Simulation summary

Task: estimate the r2SCAN result for Pa2ZnAl3 (space group P6_3/mmc).
Answer: density of states at the Fermi energy including spin-orbit interaction 0.94 per eV per atom

Q: What does r2SCAN give for SrNi4Sb2 (space group R-3m)?
A: The D(EF) is 0.51 per eV per atom.

Task: estimate the r2SCAN+rVV10 shifted to the HSE06 gap result for Tl2HgSnCl4 (space group C2/m).
Answer: RI at 589 nm (26° from the c axis) 2.38, real part of the refractive index at 589 nm with the electric field 47° off the a axis 2.59 and n (E ∥ b, λ = 589 nm) 2.60

Task: estimate the r2SCAN result for La2Pt4AuGe3 (space group P-4m2).
Answer: average QTAIM atomic volume of La 21.0 Å³, average QTAIM atomic volume of Pt 22.6 Å³, average QTAIM atomic volume of Au 20.3 Å³ and average QTAIM atomic volume of Ge 15.6 Å³

Task: estimate the r2SCAN+rVV10 shifted to the HSE06 gap result for RbLiPaCl6 (space group P-31c).
Answer: static index of refraction (electronic only) 1.62, high-frequency dielectric constant 2.61, real refractive index (589 nm) 1.63, double refraction at long wavelengths 0.012, birefringence at 589 nm 0.013 and Abbe coefficient 47

Q: What does r2SCAN give for Mg3RhGa (space group Pmmn)?
A: The ρλ figure of merit along the worst transport axis is 13.9 ×10⁻¹⁶ Ω m².

Q: What does r2SCAN+U give for CaCo2Si4O12 (space group C2)?
A: The heat of formation is -2.61 eV/atom.

Task: estimate the r2SCAN result for Sc4HfP5 (space group Immm).
Answer: shear elastic modulus 78.8 GPa, modulus of elasticity in tension 191 GPa, Poisson's ratio ν 0.22, ρ 4.60 g cm⁻³, bulk modulus 112 GPa and Ranganathan–Ostoja-Starzewski anisotropy index 0.34

Task: estimate the r2SCAN+rVV10 result for C10H22O4 (space group P2_1/c).
Answer: average volume per atom 7.4 Å³/atom

Task: estimate the r2SCAN result for ErMgPd (space group P-62m).
Answer: D(EF) 0.73 per eV per atom

Q: What does r2SCAN+rVV10 shifted to the HSE06 gap give for Cs3HClF (space group P2_1/m)?
A: The direct optical absorption onset E_onset at 1 μm⁻¹ is 4.36 eV, the computed absorption threshold measured from the band-gap energy is 0.09 eV, the direct optical absorption onset E_onset at 10 μm⁻¹ is 4.55 eV, the 589 nm absorption coefficient due to k-conserving transitions is 0.00 per μm and the ideal solar cell efficiency η (thickness L = 0.5 μm, direct absorption) is 0.0 %.

Q: What does r2SCAN give for Sc2ZrRh3Ge3 (space group Amm2)?
A: The Re εr at 633 nm wavelength is 6.2 and the dielectric loss factor ε″ at 633 nm wavelength is 15.